DFT results

## (010)-oriented monoclinic Mg5VO6 surface [C2/m], 13.4 Å thick film
LDA+U results
workfunction: 2.75 eV

## (11-20)-oriented hexagonal Zr2VC surface [P6_3/mmc], 4.8 Å thick film
DFT-PBEsol results
workfunction: 3.29 eV